Simulation summary

O-covered Mo(110) (0.50 ML, threefold sites, 2×1), surface Mo atom (bonded to 2 O and 10 Mo, and to F of the adsorbate; 1.1 Å below the adsorbate-free surface's top heavy atom) beside the adsorbed product of the step WF6 → WF5* + F*, adsorbed at an areal density of 0.89/nm² by r2SCAN ΔSCF on r2SCAN+rVV10 geometries (remark: its lab check passed, but had no case like this; the product may have lower forms) -> Mo 3d5/2 binding energy (referenced to the Fermi level, calibrated to one measured line) 228.38 eV, EB(Mo 3d5/2) − EB(substrate Mo 3d5/2) 0.49 eV, Mo 3d5/2 CLS in the initial-state approximation, relative to the substrate peak 0.61 eV, final-state component of the Mo 3d5/2 CLS (referenced to the substrate line) -0.12 eV